compound & symmetry & case & theory & remark & electron band mass [mₑ] & experiment \\
\hline
ordered W0.25Mo0.75S2 & P-6m2, #187 & +1% isotropic strain within the (0001) plane & GFN1-xTB (tight binding) & doubtful: it relaxed to a cell whose proportions differ from the given one's by over 8% & 0.84 & - \\
ordered Hf0.25Zr0.75O2 & C222, #21 & +3% isotropic strain within the (100) plane & PBEsol & - & 0.66 & - \\
SrCa3Zn2P4 & Amm2 & - & PBE+D3(BJ) & doubtful: the gap is so narrow that the bands may be inverted & 0.51 & - \\
PtK2C2 & P-3m1, #164 & +3.6% [11-20]/[1-100] shear strain & SCAN & doubtful & 0.22 & - \\
ordered Sn0.25Si0.75O2 & R3m, #160 & - & PBE+D3(BJ) & - & 0.76 & - \\
Zr2MgO5 & Cmcm, #63 & -1.5% isotropic strain within the (001) plane & PBE & - & 1.31 & - \\
alpha-Si3N4 & - & - & PBE & - & 0.71 & Si3N4 (amorphous): electron mass 0.5 m_e (film, approximate value) \\
ScGe2SbTe5 & P3m1, #156 & +0.75% [11-20]/[0001] shear strain & rev-vdW-DF2 & - & 0.22 & - \\